HSE06 gives a complex of a substitutional strontium impurity at the zirconium site and a substitutional nitrogen impurity at the oxygen site in m-ZrO2 (charge +2, spin 1/2, on the O site with 3 Zr at a mean 2.09 Å, about C1 symmetry, nucleus: N with 2 O at 1.34 to 1.36 Å and 2 Zr at 2.41 to 2.63 Å, part of the defect and with the most spin) an isotropic hyperfine parameter A_iso of ¹⁴N of 41.1 MHz, an axial part b of the ¹⁴N hyperfine interaction (A∥ = a_iso + 2b) of 40.1 MHz, a ¹⁴N quadrupole coupling constant e²qQ/h of 4.95 MHz, a quadrupolar asymmetry parameter ηQ of 0.40, a N↑ − N↓ in the atom's Voronoi cell of 0.645 electrons and a s-orbital spin population in the atom's PAW sphere of 0.022 electrons.

PBEsol on HSE06 geometries gives a complex of a substitutional zirconium impurity at the aluminum site and a substitutional oxygen impurity at the nitrogen site in wurtzite AlN (charge +1, spin 1/2, about Cs symmetry, nucleus: Al with 4 N at 1.86 to 1.93 Å, 2.95 Å from the atom with the most spin, mean of 2 alike) a ²⁷Al quadrupolar coupling constant of -5.19 MHz and a N↑ − N↓ in the atom's Voronoi cell of 0.017 electrons.

G0W0@ωB97X-D3(BJ)//ωB97X-D3(BJ) predicts that gaseous BH(NMe2) (name: (dimethylamido)hydridoboron) (remark: not checked against measurements) has a BE of occupied level 1 (levels counted from the highest, degeneracies grouped) of 7.8 eV, a BE of occupied level 2 (levels counted from the highest, degeneracies grouped) of 10.1 eV, a BE of occupied level 3 (levels counted from the highest, degeneracies grouped) of 13.1 eV, a BE of occupied level 4 (levels counted from the highest, degeneracies grouped) of 13.4 eV, a BE of occupied level 5 (levels counted from the highest, degeneracies grouped) of 13.7 eV and a BE of occupied level 6 (levels counted from the highest, degeneracies grouped) of 14.4 eV.

ωB97M-V//r2SCAN+rVV10 gives the ligand transfer F* + AlCl(CH3)2 → CH3* + AlFCl(CH3), which hands CH3 to the added Zr atom (originally bonded to 6 F) on β-ZrF4(100) with one added ZrF4 unit (1.54 nm² cell) (remark: not checked against measurements) a reactant adsorption energy before reaction (negative means binding) of -1.62 eV and a net reaction energy including product desorption, relative to the separated reactants, for the lowest-energy surface form found of 0.43 eV.

RPBE on rescaled r2SCAN geometries gives the substitutional Al-W pair (both on Cu sites) in Cu (space group Fm-3m) (periodic simulation cell of 108 sites) (remark: not checked against measurements; may not be converged with the k-mesh; only an order of magnitude, with no vibrational entropy) a log₁₀ K_pair at 100 °C (dilute-limit equilibrium ratio of pair concentration to the product of isolated-solute concentrations, all per host atom) of 2.6 and a log₁₀ K_pair at 400 °C (dilute-limit equilibrium ratio of pair concentration to the product of isolated-solute concentrations, all per host atom) of 2.2.

TASK on r2SCAN+rVV10 geometries predicts that (001)-oriented polar orthorhombic HfO2 (space group Pca2_1) between short-circuited (110)-oriented molybdenum electrodes (8 cation layers thick, bcc Mo strained to match the film, single domain with abrupt interfaces, polarization relative to cubic fluorite) (remark: not checked against measurements) has a normal component of the electric field within the film (negative if directed against the polarisation) of 2.7 MV/cm.

r2SCAN-D4//ωB97X-D3(BJ) gives an intermediate complex in the ligand exchange MoH(O)2Br + BH3 → MoH2(O)2 + BH2Br in the gas phase (singlet, whose only reacting bonds are the old Mo-Br and the new Mo-H, off the path) (remark: not checked against measurements) an enthalpy relative to the separated reactants at 298 K of -149.0 kJ/mol.

LAK on r2SCAN geometries predicts that a Ga atom (bonded to 5 O; 2.69 Å from the defect) at an O vacancy holding two H (charge +2; as one H on metal and a hydroxyl; the missing O was bonded to 2 Ga; nearest metals Ga at 1.8 Å, Ga at 2.0 Å, Ga at 2.7 Å, In at 3.3 Å and In at 3.5 Å) in amorphous oxide of In and Ga in the atomic ratio 1:2 (remark: such values missed their lab check; a learned potential made the glass) has a ⁷¹Ga NMR quadrupolar coupling parameter C_Q of 14.6 MHz.

HSE06 at r2SCAN's lattice predicts that a complex of a substitutional oxygen impurity at the carbon site and a substitutional gallium impurity at the silicon site in 4H-SiC (space group P63mc) (4H polytype, charge 0, C1 symmetry, atom: the defect's O, with 2 Si and 1 Ga as neighbours) has a highest single-atom vibrational wavenumber with all other atoms frozen of 583 cm^-1.

LC-ωPBE-D3(BJ)/SMD//B3LYP-D4 predicts that acetic acid-induced W–O scission in WO2(OH)-OWO2OH (a cluster mimicking WO3) in aqueous medium (with 3 extra explicit water molecules and 1 M etchant, route where the new group first attaches to the metal) (remark: this method missed its lab check; includes the metal's uptake of water; the metal may hold too few waters; forms with a further bridge, which can be much lower, were left out) has a Gibbs free energy of the product complex relative to the separated reactants at 25 °C of -21.4 kJ/mol.

r2SCAN+rVV10 predicts that monoclinic (P21/c) HfO2 with Y on 12.5% of the cation sites and Mo on 6.25% of the cation sites (stress-free, one quasi-random Hf26Y4Mo2O64 cell) has a ⟨ε^S⟩, static relative permittivity of 19.0, a lowest eigenvalue of the clamped static dielectric tensor of 15.1, an intermediate principal component of the static permittivity tensor (clamped) of 20.0 and a highest principal static relative permittivity at constant strain of 21.8.

PBEsol gives the band of the antisymmetric Si-O stretch of O bonded to two Si (one mode per cell) at the reacting site before the step O-SiMe3* + Sn(NMe2)4 → O-Sn(NMe2)3* + SiMe3(NMe2) (earlier: SiMe3(NMe2) binds at O-H and loses NMe2 as HNMe2) on low-cristobalite SiO2(101) (single-silanol coverage: 4.9 nm⁻²) (slab model with a cell area of 1.6 nm²) (remark: such values missed their lab check in r2SCAN+rVV10) a harmonic frequency of 1056 cm^-1.

r2SCAN predicts that an O atom (bonded to 3 In at 2.13 to 2.22 Å) in amorphous oxide of In and Ga in the atomic ratio 3:1 (pristine, quenched model 8) (remark: such values missed their lab check; a learned potential made the glass) has a C_Q (e²qQ/h) of ¹⁷O of 3.02 MHz and a ηQ of 0.59.

r2SCAN gives diffusion of the interstitial H along the coincidence interface of Si-terminated NiSi2(111) with O-terminated α-quartz SiO2(0001) (domain-matched at 7:4 surface unit cells, 19.1° twist, SiO2 carrying strains of 2.4% and 2.4%) (remark: this method missed its lab check; an idealized interface; may depend on the cell's width; some host atoms leave their sites in the lowest form) an E_seg relative to the same defect in bulk NiSi2 (negative = bound) of -2.07 eV.

HSE06 (partly with r2SCAN force constants) + T-matrix gives interstitial Cu in β-Ga2O3 (space group C2/m) (charge +1) (remark: not checked against measurements; the defect's scattering is probably a little low; a charged defect's resonance can depend on the cell's size) a lowest phonon resonance frequency (sharp or broad resonance) in the scattering phase shifts of 1.9 THz.

r2SCAN+rVV10 predicts that the reaction Hf-O + NH3 → Hf-NH2 + H-O of one molecule with one Hf-O bond in vitreous La2Hf2O7 (one typical bond, r(Hf–O) = 2.02 Å, CN(attacked Hf) = 6 O, CN(leaving O) = 2 Hf + 1 La, θ at O = 104°, 138° relative to the bond) (remark: a learned potential made the glass; the attacked bond doesn't fully break) has a calculated Γ-point band gap of the cell at the transition state of 3.82 eV and a calculated HOMO–LUMO gap of the product cell at Γ of 3.98 eV.